[r²SCAN+D3(BJ)] Al2Cl8Ti [C2/c, #15], neutral Al on the Ti site, 44-atom supercell, referenced to the pure elements: formation energy E_f = 2.40 eV
[r2SCAN] CoIr2W [Amm2, #38], neutral W on the Ir site (site 3 of 3), 32-atom supercell, referenced to the pure elements (remark: doubtful): formation energy E_f = 1.07 eV
[vdW-DF] HfS8SnTi2 [P2/m, #10], neutral Hf self-interstitial, 24-atom supercell, referenced to the pure elements (remark: doubtful: it includes the strain energy of another functional's geometry): formation energy E_f = -2.63 eV
[MS1] AlCaGa3 [I4mm, #107], neutral Ca vacancy, 25-atom supercell, referenced to the pure elements (remark: doubtful: it includes the strain energy of another functional's geometry): formation energy E_f = 2.47 eV
[OFR2] C7GeSi8 [Pmm2, #25], neutral C vacancy (site 5 of 5), 64-atom supercell, referenced to the pure elements (remark: doubtful: it includes the strain energy of another functional's geometry): formation energy E_f = 3.84 eV
[SOGGA] ordered Cd0.5Hg0.5C2N2S2 [P1, #1], neutral C self-interstitial, 28-atom supercell, referenced to the pure elements (remark: doubtful: it includes the strain energy of another functional's geometry): formation energy E_f = 2.60 eV
[HSE06] Mg11NiSr [C2/m, #12], neutral Ni vacancy, 52-atom supercell, referenced to the pure elements (remark: doubtful: it includes the strain energy of another functional's geometry): formation energy E_f = 0.87 eV
[r²SCAN+SOC] Mg2Pd9Ta [P4/mmm, #123], neutral Pd vacancy (site 3 of 4), 24-atom supercell, referenced to the pure elements (remark: doubtful: it includes the strain energy of another functional's geometry): formation energy E_f = 1.56 eV
[r²SCAN+D3(BJ)] osmium tetrachloride [Cmmm, #65], neutral Cl vacancy (1-fold site), supercell size: 30 atoms, chemical potential limit: Os-rich: formation energy E_f = 1.56 eV
[vdW-DF2] Cd2Pb3S5 [C2/m, #12], neutral S vacancy (site 2 of 3), 30-atom supercell, referenced to the pure elements (remark: doubtful: it includes the strain energy of another functional's geometry): formation energy E_f = 2.24 eV
[PBEsol] ordered MoP0.75As1.25 [Cm, #8], neutral P on the Mo site (next to 5 As and 3 P), 36-atom supercell, referenced to the pure elements: formation energy E_f = 2.93 eV
[r2SCAN] ordered W0.5Mo0.5Ge0.5Si1.5 [P4/mmm, #123], neutral Si vacancy (next to 4 Ge, 1 Mo, 1 Si and 4 W), 48-atom supercell, referenced to the pure elements: formation energy E_f = 1.92 eV